Calculated properties

Formula, Space group, Method, Result
monoclinic Tm2PrK3Se6, C2/m, r2SCAN+rVV10, electron effective mass me* along the a direction 0.47 m_e; electron effective mass along the b axis 0.47 m_e; conduction-band effective mass normal to the (001) plane 0.72 m_e
Ti4InGa5, P4/m, r²SCAN, "CIE L* 76; a* value 0.00; CIELAB b* (+ yellow, − blue) 0.00; CIELAB chroma 0.00"
orthorhombic Sn2NpNiO8, Cmmm, r2SCAN+U, electron effective mass along the b axis 2.0 m_e; electron effective mass me* along the a direction 3.6 m_e
cubic Cr4InMgSe8, F-43m, r²SCAN, second-order elastic constant C11 83.1 GPa; second-order elastic constant C12 56.9 GPa; second-order elastic constant C44 35.4 GPa